compound; symmetry; case; theory; remark; result
YCu2O4; I41/a; -; PBEsol+DMFT; -; "maximum long-time d-shell magnetic moment in the paramagnetic phase 0.321 μB; largest unscreened (instantaneous) d-shell local moment 0.864 μB; quasiparticle mass enhancement 2.089"
monoclinic HfZr2S6 (hafnium zirconium sulfide); C2/m; -; vdW-DF-cx; doubtful; me* 0.62 m_0
Sn5Ge10C; P3m1; -; DFT-PBEsol; -; average DOS within approximately ±0.4 eV of the Fermi level 0.175 states/eV per atom
CrPd4Au3; I4/mmm; spins alternating (101) planes; DFT-r2SCAN; -; "average DOS within approximately ±0.4 eV of the Fermi level 0.734 states/eV per atom; highest spin magnetic moment among all atomic sites 3.518 μB"